DFT results

Mg2Rh3Sn (Cmmm), 119Sn Mössbauer spectrum | r2SCAN | isomer shift against CaSnO3 or SnO2 (Sn): 1.27 mm/s | quadrupole splitting (Sn): -0.57 mm/s | field gradient Vzz (Sn): 6.58 ×10²¹ V/m² | field gradient's asymmetry (Sn): 0.47
orthorhombic Sn₂Sr₅Te₂ (No. 64), Sn-119 Mossbauer data | r²SCAN+rVV10 | isomer shift against CaSnO3 or SnO2 (Sn): 1.84 mm/s | quadrupole splitting (Sn): -1.89 mm/s | field gradient Vzz (Sn): 22.8 ×10²¹ V/m² | field gradient's asymmetry (Sn): 0.13
rhombohedral BiSb₂Sn (No. 166), Sn-119 Mossbauer data | r²SCAN+rVV10 | isomer shift against CaSnO3 or SnO2 (Sn): 2.50 mm/s | quadrupole splitting (Sn): -0.04 mm/s | field gradient Vzz (Sn): 0.44 ×10²¹ V/m² | field gradient's asymmetry (Sn): 0.00
orthorhombic GeLaPdSn (No. 63), Sn-119 Mossbauer data | r2SCAN | isomer shift against CaSnO3 or SnO2 (Sn): 1.91 mm/s | quadrupole splitting (Sn): -0.67 mm/s | field gradient Vzz (Sn): 8.02 ×10²¹ V/m² | field gradient's asymmetry (Sn): 0.20
tetragonal S₃SnTl₄ (No. 130), Sn-119 Mossbauer data | r²SCAN+rVV10 | isomer shift against CaSnO3 or SnO2 (Sn): 3.30 mm/s | quadrupole splitting (Sn): 2.02 mm/s | field gradient Vzz (Sn): -24.4 ×10²¹ V/m² | field gradient's asymmetry (Sn): 0.00
orthorhombic GeSnY (No. 63), Sn-119 Mossbauer data | r2SCAN | isomer shift against CaSnO3 or SnO2 (Sn): 2.09 mm/s | quadrupole splitting (Sn): 1.48 mm/s | field gradient Vzz (Sn): -17.7 ×10²¹ V/m² | field gradient's asymmetry (Sn): 0.17
orthorhombic S₄SnZr (No. 31), Sn-119 Mossbauer data | r²SCAN+rVV10 | isomer shift against CaSnO3 or SnO2 (Sn): 1.09 mm/s | quadrupole splitting (Sn): -0.44 mm/s | field gradient Vzz (Sn): 5.28 ×10²¹ V/m² | field gradient's asymmetry (Sn): 0.16
YInSn2 (I4/mmm), 119Sn Mössbauer spectrum | r2SCAN | isomer shift against CaSnO3 or SnO2 (Sn): 2.27 mm/s | quadrupole splitting (Sn): 0.93 mm/s | field gradient Vzz (Sn): -11.2 ×10²¹ V/m² | field gradient's asymmetry (Sn): 0.00
olivine-type Mg₂S₄Sn, Sn-119 Mossbauer data | r2SCAN | isomer shift against CaSnO3 or SnO2 (Sn): 1.31 mm/s | quadrupole splitting (Sn): 0.34 mm/s | field gradient Vzz (Sn): -3.75 ×10²¹ V/m² | field gradient's asymmetry (Sn): 0.72
orthorhombic LaSn (No. 63), Sn-119 Mossbauer data | r2SCAN | isomer shift against CaSnO3 or SnO2 (Sn): 1.97 mm/s | quadrupole splitting (Sn): 1.42 mm/s | field gradient Vzz (Sn): -16.8 ×10²¹ V/m² | field gradient's asymmetry (Sn): 0.33
rhombohedral Ag₃CaSn₃ (No. 148), Sn-119 Mossbauer data | r2SCAN | isomer shift against CaSnO3 or SnO2 (Sn): 2.27 mm/s | quadrupole splitting (Sn): -0.92 mm/s | field gradient Vzz (Sn): 10.0 ×10²¹ V/m² | field gradient's asymmetry (Sn): 0.80
tetragonal Ag₅SnZn (No. 123), Sn-119 Mossbauer data | r2SCAN | isomer shift against CaSnO3 or SnO2 (Sn): 2.08 mm/s | quadrupole splitting (Sn): 0.31 mm/s | field gradient Vzz (Sn): -3.71 ×10²¹ V/m² | field gradient's asymmetry (Sn): 0.00
triclinic C₁₀H₂₆O₆P₂Sn (No. 2), Sn-119 Mossbauer data | r²SCAN+rVV10 | isomer shift against CaSnO3 or SnO2 (Sn): 1.42 mm/s | quadrupole splitting (Sn): 4.72 mm/s | field gradient Vzz (Sn): -57.0 ×10²¹ V/m² | field gradient's asymmetry (Sn): 0.03
orthorhombic Ag₄In₃Sn (No. 25), Sn-119 Mossbauer data | r2SCAN | isomer shift against CaSnO3 or SnO2 (Sn): 2.55 mm/s | quadrupole splitting (Sn): -0.53 mm/s | field gradient Vzz (Sn): 6.33 ×10²¹ V/m² | field gradient's asymmetry (Sn): 0.21
rhombohedral Bi₃Rb₃S₈Sn (No. 166), Sn-119 Mossbauer data | r²SCAN+rVV10 | isomer shift against CaSnO3 or SnO2 (Sn): 1.07 mm/s | quadrupole splitting (Sn): -0.10 mm/s | field gradient Vzz (Sn): 1.24 ×10²¹ V/m² | field gradient's asymmetry (Sn): 0.00
monoclinic CuInSn (No. 12), Sn-119 Mossbauer data | r2SCAN | isomer shift against CaSnO3 or SnO2 (Sn): 2.43 mm/s | quadrupole splitting (Sn): 0.85 mm/s | field gradient Vzz (Sn): -10.1 ×10²¹ V/m² | field gradient's asymmetry (Sn): 0.31
trigonal Ba₂Fe₁₀NiO₂₂Sn₂ (No. 164), Sn-119 Mossbauer data | r2SCAN | isomer shift against CaSnO3 or SnO2 (Sn): 0.15 mm/s | quadrupole splitting (Sn): -0.11 mm/s | field gradient Vzz (Sn): 1.30 ×10²¹ V/m² | field gradient's asymmetry (Sn): 0.00
tetragonal AgLi₂Sn₂ (No. 141), Sn-119 Mossbauer data | r2SCAN | isomer shift against CaSnO3 or SnO2 (Sn): 2.01 mm/s | quadrupole splitting (Sn): -0.77 mm/s | field gradient Vzz (Sn): 8.66 ×10²¹ V/m² | field gradient's asymmetry (Sn): 0.65
SnSO4 (P21/c), 119Sn Mössbauer spectrum | r2SCAN | isomer shift against CaSnO3 or SnO2 (Sn): 3.84 mm/s | quadrupole splitting (Sn): 1.48 mm/s | field gradient Vzz (Sn): -17.8 ×10²¹ V/m² | field gradient's asymmetry (Sn): 0.07
orthorhombic Au₂Sn (No. 62), Sn-119 Mossbauer data | r2SCAN | isomer shift against CaSnO3 or SnO2 (Sn): 2.50 mm/s | quadrupole splitting (Sn): 0.46 mm/s | field gradient Vzz (Sn): -5.53 ×10²¹ V/m² | field gradient's asymmetry (Sn): 0.02
trigonal AgBr₆NaSn (No. 149), Sn-119 Mossbauer data | r²SCAN+rVV10 | isomer shift against CaSnO3 or SnO2 (Sn): 1.08 mm/s | quadrupole splitting (Sn): 0.00 mm/s
cubic AuCaPdSn (No. 216), Sn-119 Mossbauer data | r2SCAN | isomer shift against CaSnO3 or SnO2 (Sn): 1.90 mm/s | quadrupole splitting (Sn): 0.00 mm/s
monoclinic CuKSnTe₃ (No. 11), Sn-119 Mossbauer data | r²SCAN+rVV10 | isomer shift against CaSnO3 or SnO2 (Sn): 2.08 mm/s | quadrupole splitting (Sn): 0.38 mm/s | field gradient Vzz (Sn): -4.64 ×10²¹ V/m² | field gradient's asymmetry (Sn): 0.07
rhombohedral Cs₂I₆O₁₈Sn (No. 148), Sn-119 Mossbauer data | r2SCAN | isomer shift against CaSnO3 or SnO2 (Sn): -0.03 mm/s | quadrupole splitting (Sn): 0.08 mm/s | field gradient Vzz (Sn): -0.92 ×10²¹ V/m² | field gradient's asymmetry (Sn): 0.00
Nb5Rh6Sn (Cmmm), 119Sn Mössbauer spectrum | r2SCAN | isomer shift against CaSnO3 or SnO2 (Sn): 1.45 mm/s | quadrupole splitting (Sn): -0.56 mm/s | field gradient Vzz (Sn): 6.67 ×10²¹ V/m² | field gradient's asymmetry (Sn): 0.23
monoclinic Br₆SnV₂ (No. 12), Sn-119 Mossbauer data | r²SCAN+rVV10 | isomer shift against CaSnO3 or SnO2 (Sn): 4.25 mm/s | quadrupole splitting (Sn): -0.34 mm/s | field gradient Vzz (Sn): 3.69 ×10²¹ V/m² | field gradient's asymmetry (Sn): 0.84
Ca2SnRuO6 (P21/c), 119Sn Mössbauer spectrum | r2SCAN | isomer shift against CaSnO3 or SnO2 (Sn): 0.21 mm/s | quadrupole splitting (Sn): -0.57 mm/s | field gradient Vzz (Sn): 6.60 ×10²¹ V/m² | field gradient's asymmetry (Sn): 0.45
ZrRh4Zn2Sn (P4/mmm), 119Sn Mössbauer spectrum | r2SCAN | isomer shift against CaSnO3 or SnO2 (Sn): 1.28 mm/s | quadrupole splitting (Sn): 0.17 mm/s | field gradient Vzz (Sn): -2.02 ×10²¹ V/m² | field gradient's asymmetry (Sn): 0.00
Sc4SnS2 (Cmcm), 119Sn Mössbauer spectrum | r2SCAN | isomer shift against CaSnO3 or SnO2 (Sn): 1.85 mm/s | quadrupole splitting (Sn): -0.74 mm/s | field gradient Vzz (Sn): 8.17 ×10²¹ V/m² | field gradient's asymmetry (Sn): 0.75
ZrSnS2 (P63/mmc), 119Sn Mössbauer spectrum | r2SCAN | isomer shift against CaSnO3 or SnO2 (Sn): 3.17 mm/s | quadrupole splitting (Sn): -1.04 mm/s | field gradient Vzz (Sn): 12.6 ×10²¹ V/m² | field gradient's asymmetry (Sn): 0.00
orthorhombic MgMnSn (No. 62), Sn-119 Mossbauer data | r2SCAN | isomer shift against CaSnO3 or SnO2 (Sn): 1.78 mm/s | quadrupole splitting (Sn): 0.68 mm/s | field gradient Vzz (Sn): -7.28 ×10²¹ V/m² | field gradient's asymmetry (Sn): 0.91
CaCdSnO4 (Imma), 119Sn Mössbauer spectrum | r2SCAN | isomer shift against CaSnO3 or SnO2 (Sn): 0.25 mm/s | quadrupole splitting (Sn): 0.95 mm/s | field gradient Vzz (Sn): -10.5 ×10²¹ V/m² | field gradient's asymmetry (Sn): 0.80